Calculated properties

Task: estimate the HISS result for Cl_O in amorphous In-Ga oxide (In:Ga = 1:5) (remark: a learned potential made the glass; not checked against measurements; the sites that gave a value needn't be typical).
Answer: standard deviation over sites of the Fermi level, counted upwards from the conduction band minimum, at which the ion takes two electrons and parts into a neutral O vacancy and a distant ion (charge +1) 0.36 eV

Q: What does HISS give for the O-site Cl dopant in a-Ga$_2$O$_3$ (remark: a learned potential made the glass; not checked against measurements)?
A: The standard deviation over sites of the Fermi level, counted upwards from the conduction band minimum, at which the ion takes two electrons and parts into a neutral O vacancy and a distant ion (charge +1) is 0.17 eV.

Task: estimate the HSE06 (relaxed in HSE06) result for F on O's site in amorphous In-Ga-Zn oxide (In:Ga:Zn = 4:2:3) (remark: a learned potential made the glass; not checked against measurements; some of the neutral vacancies are shallow in r2SCAN, and may ionise in a larger cell).
Answer: standard deviation over sites of the Fermi level, counted upwards from the conduction band minimum, at which the ion takes two electrons and parts into a neutral O vacancy and a distant ion (charge +1) 0.15 eV

Q: What does HISS give for F_O in amorphous In-Zn oxide (In:Zn = 1:3) (remark: a learned potential made the glass; not checked against measurements; the sites that gave a value needn't be typical; some of the neutral vacancies are shallow in r2SCAN, and may ionise in a larger cell)?
A: The standard deviation over sites of the Fermi level, counted upwards from the conduction band minimum, at which the ion takes two electrons and parts into a neutral O vacancy and a distant ion (charge +1) is 0.22 eV.

Q: What does DFT-HSE06 give for Cl_O in amorphous In-Ga oxide (In:Ga = 2:1) (remark: a learned potential made the glass; not checked against measurements; only 4 of 8 sites gave a value; the sites that gave a value needn't be typical; some of the neutral vacancies are shallow in r2SCAN, and may ionise in a larger cell)?
A: The standard deviation over sites of the Fermi level, counted upwards from the conduction band minimum, at which the ion takes two electrons and parts into a neutral O vacancy and a distant ion (charge +1) is 0.33 eV.